Calculated properties

one Li atom on a substrate-free GaS single layer with an isolated S vacancy in the uppermost S plane, adsorption from the upper side, 63 sheet atoms per supercell
functional: r2SCAN+rVV10
highest occupied eigenvalue aligned to the electrostatic vacuum potential on the atom's side: -4.50 eV
ε_LUMO relative to E_vac on the atom's side: -3.87 eV

one adsorbed C atom on an Ta(110) substrate
functional: r2SCAN+rVV10
remark: this method missed its lab check on barriers; the saddle lies beneath the surface
ΔE_hop, easy direction: 1.695 eV